VCo₃Si₅ (vanadium cobalt silicide) (I4̄m2), Co-site Pd (next to 8 Si), 1 of 12 replaced by AM05 (remark: doubtful: it includes the strain energy of another functional's geometry) → substitution energy 0.46 eV
WTi3C4 (I4/mmm), V substituting for W, 1 in 4 by DFT-PBEsol → substitution energy -0.39 eV
Ba₂CuWO₆ (barium copper tungsten oxide) (I4/mmm), O-site N (5-fold site), 1 of 24 replaced by hybrid DFT (HSE06) (remark: doubtful: it includes the strain energy of another functional's geometry) → substitution energy 6.36 eV
modified spinel zinc silicate, Si-site Bi, 1 of 4 replaced by BEEF-vdW → substitution energy 6.03 eV
ordered CdGe₀.₅Si₀.₅P₂ (I4̄), P-site Sn, 1 of 20 replaced by r2SCAN+D3(BJ) (remark: doubtful: it includes the strain energy of another functional's geometry) → substitution energy 1.88 eV
Cd5ZnTe6 (I222), Sb substituting for Te (next to 3 Cd and 1 Zn), 1 in 12 by vdW-DF3-opt1 (remark: doubtful: it includes the strain energy of another functional's geometry) → substitution energy 1.21 eV
ordered GaAs₀.₅Sb₀.₅ (Cm), Ga-site Al (site 4 of 8), 1 of 24 replaced by DFT-PBEsol → substitution energy -0.01 eV
ordered ZnSn₀.₅Ge₀.₅As₂ (I4̄), Sn-site Si, 1 of 5 replaced by hybrid DFT (HSE06) → substitution energy -0.01 eV
pentaniobium trisilicide (Fmmm), Nb-site Bi (4-fold site), 1 of 20 replaced by DFT (r2SCAN) → substitution energy 5.93 eV
Y-Rh-Pd-Ga compound Y₂Rh₃PdGa₄ (C222), Y-site Zr, 1 of 6 replaced by hybrid DFT (HSE06) (remark: doubtful: it includes the strain energy of another functional's geometry) → substitution energy 1.13 eV
ordered Cd₀.₆₂₅Hg₀.₃₇₅S₀.₅Se₀.₅ (R3m), Se-site P (site 2 of 4), 1 of 12 replaced by DFT (LDA) (remark: doubtful: it includes the strain energy of another functional's geometry) → substitution energy 1.26 eV
TiSn₃S₄Te₄ (C2), Sn-site Bi (next to 2 S and 4 Te), 1 of 6 replaced by hybrid DFT (HSE06) → substitution energy 0.18 eV
Ba2SiS4 (Ama2), Ge substituting for Si, 1 in 4 by DFT-PBEsol → substitution energy 1.07 eV
HfSe3 (P21/m), Cr substituting for Hf, 1 in 8 by hybrid DFT (HSE06) (remark: doubtful: it includes the strain energy of another functional's geometry) → substitution energy 3.69 eV
HfNb₃WC₅ (hafnium niobium tungsten carbide) (R3m), W-site Ti, 1 of 4 replaced by DFT (r2SCAN) → substitution energy -3.01 eV
iron distannide (Fmmm), Fe-site Pb, 1 of 12 replaced by MACE-MPA-0 (machine-learned potential) → substitution energy 1.79 eV